First-principles data

Task: estimate the DFT (PBEsol) result for Ca2LaPO6 (space group P21/c).
Answer: electron effective mass m* 1.00 mₑ

Task: estimate the DFT (PBEsol) result for BaSrLi2P2 (space group P-3m1).
Answer: electron effective mass m* 0.45 mₑ

Task: estimate the DFT (r2SCAN) result for C3H6N6O5 (space group P21/c, monoclinic) (P = 3 GPa) (remark: doubtful).
Answer: electron effective mass m* 6.78 mₑ

Task: estimate the DFT (PBEsol) result for CaCdPH (space group P63mc, hexagonal) (+2% equibiaxial strain in (0001)).
Answer: electron effective mass m* 0.46 mₑ

Task: estimate the hybrid DFT (HSE06) result for monoclinic Cu2SiS3 (P = 2.5 GPa).
Answer: electron effective mass m* 0.29 mₑ

Experimentally, SiO2 (amorphous) has an electron mass of 0.5 m_e (film, tunnelling effective mass, thermally grown thin oxide, Fowler-Nordheim tunnelling).
Q: What does GLLB-SC give for β-quartz SiO2 (ε_[0001] = +0.8%, uniaxial)?
A: The electron effective mass m* is 0.57 mₑ.

As measured, unstrained ZnSiP2 (I-42d) has an electron mass of 0.4 m_e (single crystal).
Task: estimate the DFT (r2SCAN) result for chalcopyrite ZnSiP2 (space group I-42d, tetragonal) (-1.6% equibiaxial strain in (110)).
Answer: electron effective mass m* 0.34 mₑ

Q: What does DFT (r2SCAN) give for C14H18Br2At2N2 (space group P-1, triclinic) (under uniaxial strain of +1.5% in the [100] direction, other dimensions fixed) (remark: doubtful)?
A: The electron effective mass m* is 4.16 mₑ.

Q: What does DFT (PBEsol) give for TlNaBi2Ti4O12 (space group Amm2) (remark: doubtful)?
A: The electron effective mass m* is 0.48 mₑ.

Task: estimate the DFT (PBEsol) result for BaAl4O7 (space group C2/c) (+3.6% uniaxial strain along [001], other dimensions held).
Answer: electron effective mass m* 0.41 mₑ

Q: What does LAK give for C7H8N4Te (space group P21, monoclinic) (-3% equibiaxial strain in (010)) (remark: doubtful)?
A: The electron effective mass m* is 4.37 mₑ.

Q: What does DFT (r2SCAN) give for SrBi2TiO6 (space group R3, rhombohedral) (remark: doubtful)?
A: The electron effective mass m* is 1.82 mₑ.

In experiments on unstrained SnO2 (P42/mnm), the electron mass is 0.3 m_e (density-of-states).
Task: estimate the DFT (r2SCAN) result for SnO2 (space group Fd-3m) (+1.5% shear strain between [110] and [001]).
Answer: electron effective mass m* 0.34 mₑ

Q: What does rVV10 give for C7H3F2As (space group P21/m, monoclinic)?
A: The electron effective mass m* is 2.62 mₑ.

Q: What does DFT (r2SCAN) give for ordered CdTe0.75Se0.25 (space group P-43m, cubic)?
A: The electron effective mass m* is 0.09 mₑ.

Task: estimate the DFT (PBEsol) result for SrSnN2O8 (space group C2/m, monoclinic).
Answer: electron effective mass m* 0.64 mₑ

Q: What does rVV10 give for C26H12F6P2S4 (space group P-1, triclinic) (remark: doubtful)?
A: The electron effective mass m* is 3.62 mₑ.

Q: What does rVV10 give for C12F8N4S2 (space group C2/m, monoclinic) (remark: doubtful)?
A: The electron effective mass m* is 1.92 mₑ.

Task: estimate the HSE06+D3(BJ) result for C8H14O4 (space group P1, triclinic) (+1% equibiaxial strain in (010)) (remark: doubtful).
Answer: electron effective mass m* 5.58 mₑ

Task: estimate the LAK result for BaSrYVO6 (space group I-4, tetragonal) (remark: doubtful).
Answer: electron effective mass m* 1.16 mₑ

Task: estimate the vdW-DF-C09 result for ZrMo2O8 (space group P-3m1, trigonal) (under uniaxial strain of +2% in the [1-100] direction, other dimensions fixed).
Answer: electron effective mass m* 0.79 mₑ

Task: estimate the r2SCAN+D3(BJ) result for C14H12N2Se4 (space group P-1, triclinic) (P = 2 GPa) (remark: doubtful).
Answer: electron effective mass m* 0.82 mₑ

Q: What does hybrid DFT (HSE06) give for Sr4SeTe3 (space group Cmmm) (-2.4% uniaxial strain along [100]) (remark: doubtful)?
A: The electron effective mass m* is 0.34 mₑ.

Task: estimate the EV93 result for In2Al5P3As4 (space group R3m, rhombohedral) (P = 1 GPa).
Answer: electron effective mass m* 0.38 mₑ

Q: What does DFT (PBEsol) give for monoclinic AgCNS ((100) biaxial strain, ε_∥ = -1.5%, ε_⊥ = 0)?
A: The electron effective mass m* is 0.53 mₑ.

Q: What does DFT-LDA give for Cs2PbF6 (space group Fm-3m, cubic)?
A: The electron effective mass m* is 1.02 mₑ.

Task: estimate the DFT (PBEsol) result for Pb4SrTe5 (space group R-3m, rhombohedral) (+1.6% equibiaxial strain in (0001)).
Answer: electron effective mass m* 0.16 mₑ

Task: estimate the DFT (r2SCAN) result for ordered Sr0.5Ca0.5Sn0.5Ge0.5Se2 (space group P1, triclinic).
Answer: electron effective mass m* 0.37 mₑ

Task: estimate the rVV10 result for C9H9NO2 (space group P-1, triclinic) (-2.4% equibiaxial strain in (001)).
Answer: electron effective mass m* 1.38 mₑ

Task: estimate the r2SCAN+D3(BJ) result for BI3 (space group P63/m, hexagonal) (P = 6 GPa).
Answer: electron effective mass m* 0.76 mₑ

Task: estimate the r2SCAN+D3(BJ) result for C10H7P3 (space group P-1, triclinic) (remark: doubtful).
Answer: electron effective mass m* 1.02 mₑ

Task: estimate the GFN1-xTB (tight binding) result for 3R-WS2 (space group R3m) (+1.5% shear strain between [1-100] and [11-20]) (remark: doubtful).
Answer: electron effective mass m* 0.88 mₑ